r²SCAN+rVV10 predicts that a perovskite (SrZrO3)_8 cell with Bi occupying 1 and Li occupying 1 of the Sr positions (most stable configuration found, stress-free, Pm symmetry) (remark: not checked against measurements; another form of the cell is lower in this method) has a mean Sr–X distance (X = bonded atom) of 2.639 Å, a minimum Sr bond distance d_min of 2.456 Å, an effective CN of Sr atoms of 7.6, a maximum Sr displacement from the ideal position of 0.27 Å, a mean Li–X distance (X = bonded atom) of 2.129 Å and a minimum Li bond distance d_min of 2.071 Å.